First-principles data

When CaY4Se7 (Cm) is calculated with PBEsol, the mean bond length between the Ca site and its 6 nearest neighbours is 2.887 angstrom.